CsAuSiS3 [C2/m]
functional: r2SCAN+rVV10
calculated bandgap: 2.22 eV

Ni13Pt3 [Amm2, #38]
functional: HSE06 hybrid DFT
calculated bandgap: 0.00 eV

C6H18Cl3InO3S3 [P-1, #2]
functional: r2SCAN+rVV10
calculated bandgap: 4.54 eV

In3Rh2Zr3 [P-62m, #189]
functional: r2SCAN meta-GGA
calculated bandgap: 0.00 eV